First-principles data

compound & symmetry & method & result \\
\hline
In7Al8IrO24 (indium aluminum iridium oxide) & P-3m1 & r2SCANh & calculated electronic band gap E_g with SOC included 2.10 eV; calculated density 6.21 g/cm³; decomposition energy (negative if stable) 45 meV/atom \\
Ni8CrNb15O48 (nickel chromium niobium oxide) & P1 & r2SCAN+U & calculated electronic band gap E_g with SOC included 1.10 eV \\
YAg4Sc3S8 & P3m1 & DFT-HSE06 & calculated electronic band gap E_g with SOC included 2.59 eV \\
Hf7Pd8Sn4Sb4 (hafnium palladium tin antimonide) & I-4m2 & DFT-HSE06 & calculated electronic band gap E_g with SOC included 0.76 eV \\
Li3Y4AgSe8 (lithium yttrium silver selenide) & R-3m & DFT-HSE06 & calculated electronic band gap E_g with SOC included 2.30 eV \\
Lu12AuTa3O28 (lutetium gold tantalum oxide) & P2 & r2SCANh & calculated electronic band gap E_g with SOC included 2.48 eV; calculated density 9.82 g/cm³; decomposition energy (negative if stable) 29 meV/atom \\
ordered Mg0.875Cd0.125CuP & Pm & DFT-HSE06 & calculated electronic band gap E_g with SOC included 0.33 eV \\
PdGe11O24 & P-1 & r2SCANh & calculated electronic band gap E_g with SOC included 3.02 eV; calculated density 6.51 g/cm³; decomposition energy (negative if stable) 43 meV/atom \\
CuMg2GaW4O16 & P2/c & DFT-HSE06 & calculated electronic band gap E_g with SOC included 2.15 eV; calculated density 7.45 g/cm³; decomposition energy (negative if stable) 29 meV/atom \\
Bi4GaGe4O14(AsO4) & P1 & r2SCANh & calculated electronic band gap E_g with SOC included 3.13 eV; calculated density 6.18 g/cm³; decomposition energy (negative if stable) 49 meV/atom \\
Ti4Sn14IrSbO40 & P-1 & r2SCANh & calculated electronic band gap E_g with SOC included 1.73 eV; calculated density 6.72 g/cm³; decomposition energy (negative if stable) 20 meV/atom \\
FeTh8Ru7Te8 (iron thorium ruthenium telluride) & F-43m & DFT-HSE06 & calculated electronic band gap E_g with SOC included 0.42 eV \\